DFT results

r²SCAN+rVV10 gives Pm3̄m LaZn(110)/P4̄m2 InGaSb₂(100) [zincblende (110)] (remark: this method failed a lab check: work of separation) a work of separation of 1.66 J/m².
r²SCAN with HSE06 band edges gives the Si(001)/Zr₅Si₃ interface (remark: this method failed a lab check: a barrier's change on adding atoms) an electron barrier of 0.282 eV and a hole barrier of 0.837 eV.
r²SCAN+rVV10 gives Fm3̄m ZrN(100)/Immm K₂PtS₂(013), lattice match 2 a shortest distance across of 2.70 Å and an interface dipole of -0.172 eV.
r²SCAN+rVV10 predicts that P4₂/mnm MgSb₂O₆(001)/P4/nmm Ba₂OTe(001) has a work of separation of 0.920 J/m², a shortest distance across of 2.48 Å and an interface dipole of 1.93 eV.
r²SCAN+rVV10 gives P3̄m1 TiTe₂(0001)/Cmcm V₂B₃(111) a work of separation of 0.886 J/m², a shortest distance across of 2.28 Å and a contact potential of 0.0907 eV.
DFT-r2SCAN gives the AlSb(001)/Al interface an interface energy of 1.03 J/m².
r²SCAN+rVV10 predicts that Pm3̄m FeNi₃(100)/P4/nmm Ta₂Se(001) has a work of separation of 1.64 J/m², a shortest distance across of 2.41 Å and a contact potential of 1.20 eV.
r²SCAN+rVV10 with HSE06 band edges gives NiAl(110)/β-YF3-structured YF₃(010) an electron barrier of 3.37 eV.
r²SCAN+rVV10 gives a bilayer with WSeTe on top of HfNI a binding energy of 16.5 meV/Å², a spacing of 3.90 Å and an interface dipole of 0.0341 eV.
r²SCAN+rVV10 gives Im3̄m Fe(110)/P4₂/nmc HfO₂(100) a shortest distance across of 1.98 Å and an interface dipole of 2.30 eV.
r²SCAN+rVV10 predicts that Cc Cu₂GeS₃(010)/P2/c InTaO₄(110) has a work of separation of 1.12 J/m², a shortest distance across of 1.84 Å and an interface dipole of 0.639 eV.
r²SCAN+rVV10 gives Fm-3m LaH2(110) on Pm-3m UO3(110) (remark: this method failed a lab check: work of separation) a work of separation of 3.75 J/m².